Task: estimate the HISS result for a neutral Pd vacancy in PdNiIn4 in Fmmm (24-atom cell).
Answer: density of states within about 0.4 eV of the Fermi level 0.328 states/eV per atom

Q: What does r²SCAN+SOC give for Sc-site Zr in cubic ScTaCr$_{4}$ in F$\bar{4}$3m (1 out of 4)?
A: The density of states within about 0.4 eV of the Fermi level is 0.583 states/eV per atom.

Q: What does GGA-PBEsol give for a neutral N-site vacancy (site 2 of 3) in monoclinic Hf$_{2}$Zr$_{3}$C$_{2}$N$_{3}$ in Cm (30-atom supercell)?
A: The density of states within about 0.4 eV of the Fermi level is 0.270 states/eV per atom.

Task: estimate the HSE06 hybrid DFT result for Pd-site Pt in cubic VPd$_{12}$ in Im$\bar{3}$ (4.17% Pt substitution).
Answer: density of states within about 0.4 eV of the Fermi level 0.822 states/eV per atom

Q: What does GGA-PBEsol give for a neutral Cu-site vacancy in cubic CaRhCu$_{4}$ in F$\bar{4}$3m (24-atom supercell)?
A: The density of states within about 0.4 eV of the Fermi level is 0.425 states/eV per atom.

Task: estimate the HSE06 hybrid DFT result for a neutral Ta-site vacancy (site 2 of 2) in monoclinic ordered TaW$_{0.5}$Mo$_{0.5}$N$_{2}$ in P2/m (32-atom supercell).
Answer: density of states within about 0.4 eV of the Fermi level 0.277 states/eV per atom

Task: estimate the DFT-LDA result for Zr4Ta2NbVGe4 in C2/m.
Answer: density of states within about 0.4 eV of the Fermi level 0.557 states/eV per atom

Q: What does r²SCAN+SOC give for Ga-site Sn (13-fold site) in rhombohedral YRuCo$_{2}$Ga$_{4}$ in R$\bar{3}$m (1 out of 16)?
A: The density of states within about 0.4 eV of the Fermi level is 0.518 states/eV per atom.

Task: estimate the rVV10 result for hexagonal TiW$_{2}$NbSe$_{8}$ in P$\bar{6}$m2.
Answer: density of states within about 0.4 eV of the Fermi level 0.393 states/eV per atom

Task: estimate the TM result for Rh-site Pd in tetragonal Ti$_{2}$Rh in I4/mmm (1 out of 9).
Answer: density of states within about 0.4 eV of the Fermi level 0.638 states/eV per atom

Task: estimate the HSE06+D3(BJ) result for a neutral native Zr interstitial in trigonal HfZrTaS$_{6}$ in P312 (27-atom supercell).
Answer: density of states within about 0.4 eV of the Fermi level 0.313 states/eV per atom

Q: What does DFT-LDA give for Ca-site Ta in cubic Ca$_{3}$AlO in Pm$\bar{3}$m (1 out of 24) (remark: doubtful)?
A: The density of states within about 0.4 eV of the Fermi level is 0.485 states/eV per atom.

Task: estimate the GGA-PBEsol result for Br substituting for S in Zr3N2S in P63/mmc (1 in 6).
Answer: density of states within about 0.4 eV of the Fermi level 0.294 states/eV per atom

Q: What does rev-vdW-DF2 give for Ge-site Ta in hexagonal Ni$_{2}$Ge in P6$_{3}$/mmc (1 out of 12)?
A: The density of states within about 0.4 eV of the Fermi level is 0.558 states/eV per atom.

Q: What does GGA-PBEsol give for Hf-site Ta in tetragonal HfCoAl$_{2}$ in P4/mmm (1 out of 8)?
A: The density of states within about 0.4 eV of the Fermi level is 0.622 states/eV per atom, the spin polarisation near the Fermi level is -1.35 % and the largest spin moment on one atom is 0.328 μB.

Q: What does vdW-DF2 give for trigonal Ba$_{3}$Ru$_{2}$ZnO$_{9}$ in P$\bar{3}$m1?
A: The density of states within about 0.4 eV of the Fermi level is 0.639 states/eV per atom.